First-principles data

Within r2SCAN, an O atom (bonded to 1 In, 1 Ga and 1 Zn; 3.39 Å from the defect) at interstitial H (charge -1; as a hydroxyl; nearest metals Ga at 2.3 Å, Zn at 2.5 Å, Ga at 2.7 Å, Ga at 2.8 Å and Zn at 3.0 Å) in underdense amorphous InGaZnO4 of density 4.75 g/cm³ (remark: not checked against measurements; a learned potential made the glass; it may ionize in a larger cell; metals trap two of the electrons, and in HSE06 such forms are almost never as stable as charge +1; includes a lasting rearrangement of the glass; without the cell's charged background, about 0.2 eV higher per unit of positive charge; with the core hole its sign may differ) is found to have an initial-state O 1s core-level binding energy shift relative to the O average in the defect-free film of 0.32 eV and an initial-state contribution to the O 1s binding energy shift, referenced to the same atom with no defect present of -0.20 eV.